We ran PET-OMat-S (machine-learned potential) on Cu₃TlS₂ (#12) and found that its lowest Γ-point phonon frequency excluding acoustic modes (imaginary reported as negative) is 27.42 cm^-1.

We ran r2SCAN+SOC on Cu₂HfY (#123) and found that its DOS within ~0.2 eV of E_F is 0.921 states/eV per atom and its average electron speed at the Fermi level is 2.905 10⁵ m/s.

We ran HSE06 hybrid DFT on KBrCl₂ (#166) and found that its average volume per atom is 41.1 Å3/atom.

We ran r2SCAN meta-GGA on Ti₂ZrC (#12) and found that its calculated band gap E_g is 0.00 eV.

When Tl₂CaGeSe₄ (#121) is calculated with BEEF-vdW, the average volume per atom is 30.3 Å3/atom.

We ran HSE06 hybrid DFT on ZnKRbO₂ (#107) and found that its calculated band gap E_g is 3.43 eV.

We ran SevenNet-0 (machine-learned potential) on MoCuF₆ (#148) (remark: doubtful: it relaxed to a cell whose proportions differ from the given one's by over 8%; without LO-TO splitting) and found that its maximum zone-center phonon frequency (no LO-TO splitting) is 535 cm^-1.

We ran PET-OMAD-S+D3(BJ) (machine-learned potential) on ScSbSe₃ (#11) and found that its lowest Γ-point phonon frequency excluding acoustic modes (imaginary reported as negative) is 51.60 cm^-1.